Computed values

| Crystal | Case | Functional | Remark | Maximum cross-section σ_max of the 1st of 2 O K-edge absorption peaks [Mb] | X-ray absorption cross-section σ at the 2nd of 2 O K-edge peaks [Mb] |
|---|---|---|---|---|---|
| amorphous InGaZnO4 (cooled at 3 K/ps) | O atom (of a hydroxyl; neighbours Zn at 2.02 Å (which has 4 O), Ga at 2.16 Å (5 O), In at 2.32 Å (6 O); H at 0.991 Å; 0.99 Å from the defect) at interstitial H (charge +1; as a hydroxyl; nearest metals Zn at 2.4 Å, Zn at 2.5 Å, In at 2.6 Å, Ga at 2.9 Å and In at 3.0 Å), 1 eV broadening, energy scale calibrated to ZnO's measured peak | r2SCAN with a full core hole | not checked against measurements; a learned potential made the glass; includes a lasting rearrangement of the glass | 1.12 | 1.58 |